Calculated properties

Crystal; Case; Theory; Remark; Result
amorphous HfO2 with 6.7 OH per 100 Å² of surface; "HfCl4 adsorbed on a full inhibitor layer of FC6H4NH2 (bound by FC6H4NH2 + OH* → C6H5NF* + H2O; 3.3 per nm²), less one molecule per cell,, 1.19 nm² slab cell, gas phase at 10 Pa"; transition-state theory on HSE06-D3(BJ)//r2SCAN+rVV10; "not checked against measurements; one patch of a glass that a learned potential made; with estimated vibrations"; lg θeq for molecular adsorption at 250 °C, with no reactions considered 0.0
amorphous SiO2 with 4.1 OH per 100 Å² of surface; "reaction O-H* + Ru(EtCp)2 → O-Ru(EtCp)* + EtCpH (Ru(EtCp)2 = bis(ethylcyclopentadienyl)ruthenium) at a full inhibitor layer of 1,3-diisopropylimidazol-2-ylidene (bound by IiPr + H* → C9H17N2*; 0.7 per nm²), 1.45 nm² slab cell, gas phase at 10 Pa"; transition-state theory on ωB97M-V//r2SCAN+rVV10; "not checked against measurements; one patch of a glass that a learned potential made; the product can fall back, so it assumes a further step that takes 1 s; the slab has a lower form; with estimated vibrations"; "log10 of the net rate per site in s⁻¹ at 250 °C, ignoring competing reactions -15.3; log10 of the net rate per site in s⁻¹ at 350 °C, ignoring competing reactions -12.2"
pristine Ru(0001); "reaction MeSO3H → O3SMe* + H* (by O-H scission; MeSO3H = methanesulfonic acid), simulation cell cross-section 1.01 nm²"; r2SCAN+rVV10; not checked against measurements; energy of the adsorbed products relative to the separated reactants -2.86 eV
bare (100) face of TiN; "bis(acetylacetonato)dicarbonylruthenium adsorbed on a full inhibitor layer of aniline (bound by aniline → C6H6N* + ½ H2; 4.5 per nm²), simulation cell cross-section 1.78 nm²"; optB88-vdW//r2SCAN+rVV10; not checked against measurements; molecular E_ads, negative for exothermic adsorption -0.80 eV
bare W(110); "MoCl5 adsorbed on a full inhibitor layer of imidazole (bound by imidazole → C3H3N2* + ½ H2; 6.1 per nm²), less one molecule per cell,, 1.48 nm² cell"; r2SCAN+rVV10; "not checked against measurements; the adsorbed precursor is ionized, so this holds only at about one per cell; the inhibitors move aside, over an unknown barrier"; molecular E_ads, negative for exothermic adsorption -4.12 eV
Cu(100), with half a layer of Cl in fourfold hollows (c(2×2)); reaction Mo(CO)6 → Mo(CO)5* + CO* (and then CO leaves to the gas), 1.01 nm² cell; optB88-vdW//r2SCAN+rVV10; not checked against measurements; "energy of the adsorbed products relative to the separated reactants 0.33 eV; reaction energy including product desorption, relative to the separated reactants 0.55 eV; product desorption energy 0.22 eV"